DFT results

DFT (r2SCAN) gives monolayer NbOI₂ in the NbOI₂-type structure (subjected to +4% biaxial strain, after structural optimization of a polar input geometry) (remark: not checked against measurements) a valence-band maximum (VBM) vs. vacuum above the slab of -5.481 eV and a conduction band edge with respect to the vacuum level above the slab of -4.070 eV.